{"formula": "InCuSiS4", "sg": "I-4", "xc": "vdW-DF-cx", "volume [Å^3/atom]": 21.4}